Computed values

[HSE06 on r2SCAN geometries] amorphous indium gallium zinc oxide with an atomic ratio of In:Ga:Zn = 2:1:1, O atom (bonded to 2 Ga and 2 Zn at 1.89 to 2.05 Å), quenched, defect-free, sample ID 4 (remark: such values missed their lab check; a learned potential made the glass; the sign means little, as η is near 1): ¹⁷O C_Q = -2.82 MHz
[optB88-vdW//rev-vdW-DF2] reaction Ru(acac)2(CO)2* + O* → Ru(acac)(CO)2* + CH3C(O)2CHC(CH3)O* on Ru(0001), acac: acetylacetonate (remark: the same calculation in rev-vdW-DF2 missed its lab check; only an estimate, as no saddle converged): ΔE‡ from the separately adsorbed reactants = 1.02 eV
[rev-vdW-DF2//r2SCAN+rVV10] amorphous InGaZnO4 with 6.9 OH per nm², reaction O-H* + SiCl4 → O-SiCl3* + HCl (first ligand exchange), 1.16 nm² cell (remark: r2SCAN+rVV10 missed its lab check on barriers; a higher saddle may lie on the way; one patch of a glass that a learned potential made): activation energy Ea measured from the adsorbed state = 0.38 eV, ETS relative to the separated reactants = -0.54 eV, reverse barrier from the adsorbed products = 0.56 eV, overall barrier for reaction and desorption, taken as the largest uphill energy difference from any earlier to any later state = 0.38 eV
[r2SCAN on r2SCAN+rVV10 geometries] gaseous 1,5-cyclooctadiene (cod), C atom (bonded to H and 2 C; one of 4 alike), one molecule in free space: ground-state q_Bader(C) = -0.07 e, C Bader charge (core-hole state, incl. hole charge) = -1.20 e, initial-state C 1s CLS range over like atoms (max − min) = 0.06 eV
[r2SCAN on r2SCAN+rVV10 geometries] bare W(110), F atom (bonded to 2 W of the surface) of adsorbed atomic F, coverage 0.88 per nm²: ground-state q_Bader(F) = -0.73 e, F Bader charge (core-hole state, incl. hole charge) = -0.07 e, gain in QTAIM electron population of the adsorbate due to the core hole (exaggerates the charge transfer) = 0.34
[transition-state theory on HSE06-D3(BJ)//r2SCAN+rVV10] amorphous HfO2 surface with an OH density of 6.7 nm⁻², reaction [C4H4N]* + HfCp(NMe2)3 → NMe2* + [C4H4N]Hf(C5H5)(NMe2)2 (HfCp(NMe2)3 = (cyclopentadienyl)tris(dimethylamido)hafnium) at a full inhibitor layer of pyrrole (bound by pyrrole + OH* → C4H4N* + H2O; 3.3 per nm²), less one molecule per cell,, 1.19 nm² supercell, gas pressure 10 Pa (remark: not checked against measurements; from a constrained structure, not a true saddle; one patch of a glass that a learned potential made; with estimated vibrations): Arrhenius activation energy of the surface reaction starting from the adsorbed state at 250 °C = 1.36 eV, log k (base 10, k in s⁻¹) for the surface reaction from the adsorbed state at 250 °C = -2.7, decadic logarithm of the reverse reaction rate constant, k in s⁻¹, at 250 °C = 1.3, log10 of the reactive uptake coefficient at 250 °C = -7.5
[rev-vdW-DF2//r2SCAN+rVV10] α-cristobalite SiO2(101) terminated by 4.9 non-geminal single silanol groups per nm², reaction O-H* + GaEt3 → O-GaEt2* + C2H6 (first ligand exchange), surface cell area 1.63 nm² (remark: not checked against measurements): reactant adsorption energy (negative if bound) = -0.83 eV, reaction energy after desorption of the gaseous product, relative to the separated reactants = -1.43 eV, reaction energy at the most stable site found, from separated reactants to separated products = -1.78 eV, energy of the adsorbed products relative to the separated reactants, before desorption = -1.73 eV, desorption energy of the volatile product = 0.31 eV
[PBEsol] molybdenum [Im-3m], kink in a ledge lying along [1-11] on the (110) surface plane, averaged over molybdenum atoms having 10 neighbors within a 3.25 Å radius, from high-index (15 10 -3) without reconstruction, 9.9 Å between kinks, terraces of width 8.7 Å: displacement Δz from the ideal bulk site along the outward normal of the vicinal surface = -0.09 Å, mean signed deviation of bond lengths from their bulk values = -1.4 %, εd − EF (occupied states only) = -2.37 eV
[r2SCAN with spin–orbit coupling] LuRuB4 [Pbam], r2SCAN structure, axes c < a < b: Sharvin conductance per unit area through the (001) plane = 0.223 ×10¹⁵ S/m², Sharvin conductance per unit area through the (100) plane = 0.265 ×10¹⁵ S/m², Sharvin conductance per unit area through the (010) plane = 0.248 ×10¹⁵ S/m², Sharvin conductance per unit area through the (110) plane = 0.266 ×10¹⁵ S/m², Sharvin conductance per unit area through the (101) plane = 0.246 ×10¹⁵ S/m², Sharvin conductance per unit area through the (011) plane = 0.231 ×10¹⁵ S/m²
[RPBE//r2SCAN+rVV10] hydroxylated monoclinic ZrO2(001) surface with a bridging OH density of 7.5 nm⁻², reaction O-H* + AlEt3 → O-AlEt2* + C2H6 (first ligand exchange), surface cell area 1.07 nm² (remark: not checked against measurements): reactant adsorption energy (negative if bound) = 0.18 eV, reaction energy after desorption of the gaseous product, relative to the separated reactants = -1.37 eV, reaction energy at the most stable site found, from separated reactants to separated products = -2.11 eV, energy of the adsorbed products relative to the separated reactants, before desorption = -1.16 eV, desorption energy of the volatile product = -0.21 eV
[r2SCAN + dilute-defect thermodynamics] titanium trialuminide [I4/mmm], Ti interstitial, D0₂₂ phase (remark: not checked against measurements; a host atom left its site as it relaxed; may not be converged with the cell's size): effective energy of formation of the defect at low temperature, stoichiometric crystal = 4.21 eV
[DD-PBE0 on r2SCAN geometries] an extra K atom in organosilicate glass (SiCOH) with CH2 as a quarter of its bridges, Fermi level at mid-gap (remark: not checked against measurements; the glass is a bond-switching model): minimum-energy charge state q = 1 e